[r²SCAN+U] orthorhombic CoPd2ZrO6 (Cmmm): calculated band gap = 0.16 eV
[r²SCAN] TiVN2 (I41/amd): shear modulus = 184 GPa, Young's modulus (Y) = 452 GPa
[r²SCAN+U] rhombohedral LuFe2CrO6 (R3), (10-17) surface plane: surface energy σ = 1.53 J m⁻²
[r²SCAN] Co3GaC (Pm-3m): shear modulus = 110 GPa, Young's modulus (Y) = 282 GPa